F2 H4 K1 Na5 [Cm] | SevenNet-0 (machine-learned potential) | Voigt–Reuss–Hill shear modulus 12.59 GPa | Hill-averaged Young's modulus 31.49 GPa | highest phonon frequency at q = 0 for the cell used in the calculation 818.7 cm⁻¹ | alloy formation enthalpy from the P-3m1 parent compounds K3H2F and Na3H2F 26.89 meV/atom | ν_VRH 0.251 | longitudinal sound speed in the polycrystalline material 4.502 km/s
Cd2 Hg1 Mg1 S2 Se2 [Pm] | DFT (PBEsol) | conduction-band effective mass 0.09 m0
Co1 Fe3 Mn2 [P4/mmm], 10 GPa | MEAM (force field) | mean atomic volume 11.3 Å³/atom
Cl1 F1 Rb2 [R-3m] | r2SCAN meta-GGA | heat of formation -2.52 eV/atom
Ga4 Ge1 P2 Se1 [I-42m] | SevenNet-0 (machine-learned potential) (remark: without LO-TO splitting) | highest optical phonon frequency at Γ 287 cm⁻¹
Ba1 Sn1 Zn2 [R-3m] | HSE06 hybrid DFT | computed band gap Eg 0.00 eV
Co2 Ni1 P6 Si3 [C2], (010) in-plane biaxial strain of -1.2% | SevenNet-0 (machine-learned potential) (remark: doubtful: it relaxed to a cell whose proportions differ from the given one's by over 8%) | energy relative to the unstrained structure 1.734 meV/atom | mean in-plane stress σ∥ (positive = tensile) -1.381 GPa
Ag1 Au5 [Cmmm] | DFT (PBEsol) (remark: without LO-TO splitting) | highest optical phonon frequency at Γ 158 cm⁻¹